Compound, Space group, Case, Method, Remark, ⁸⁹Y hyperfine A-tensor eigenvalue of smallest magnitude [MHz], Yttrium-89 principal hyperfine coupling of intermediate magnitude [MHz], Largest-magnitude principal component of A(⁸⁹Y) [MHz]
monoclinic ZrO2, P21/c, "Y on Zr's site next to interstitial H, charge +1, spin 1/2, about C1 symmetry, nucleus: Y with 7 O at 2.16 to 2.47 Å, part of the defect, 2.47 Å from the atom with the most spin", DFT-HSE06, "a lower, rearranged state exists; the isotropic part lacks core polarization", 1.32, 1.38, -4.55